Simulation summary

With r2SCAN meta-GGA, we obtain for a Zn atom (bonded to 4 O; 3.06 Å from the defect) at interstitial H (charge -1; as a hydroxyl; nearest metals Zn at 2.5 Å, Zn at 2.6 Å, Zn at 2.7 Å, Zn at 2.8 Å and Zn at 2.9 Å) in Ga-Zn-O in the amorphous phase (Ga:Zn at. ratio 1:5) (remark: not checked against measurements; a learned potential made the glass; metals trap two of the electrons, and in HSE06 such forms are almost never as stable as charge +1; includes a lasting rearrangement of the glass; without the cell's charged background, about 0.2 eV higher per unit of positive charge; with the core hole its sign may differ) an initial-state Zn 1s core-level binding energy shift relative to the Zn average in the defect-free film of 0.09 eV and an initial-state Zn 1s core-level binding energy shift relative to the same atom in the defect-free structure of 0.05 eV.

Calculations on As on Ga's site next to Be on Ga's site in zinc-blende GaAs (F-43m) (charge -1, atom: As with 4 As at 2.57 to 2.64 Å, part of the defect) with r2SCAN meta-GGA yield an As Bader charge q (ground state) of 0.21 e and a shift in the QTAIM atomic charge of As from its value in the defect-free crystal of 0.88 e.